IrAl (Pm-3m, #221), Cr_Ir at the (110) APB, 1/2[1-11] translation, with the structure then moved off ideal parallel to the fault plane by RPBE on r2SCAN geometries (remark: not checked against measurements) → E_seg at the site nearest the fault plane, negative for binding -0.178 eV